Calculated properties

## WReO6 [P4/mmm], -1.5% biaxial strain in the (110) plane
WC results
electronic density of states near the Fermi level (within about 0.2 eV): 0.156 states/eV per atom
ΔE vs. the undeformed cell: 9.030 meV/atom
mean in-plane stress (negative in compression): -7.263 GPa

## ZrTa3Si4 [Pm], shear strain of +1.8% between the [001] and [010] directions
GGA-PBE results
electronic density of states near the Fermi level (within about 0.2 eV): 0.482 states/eV per atom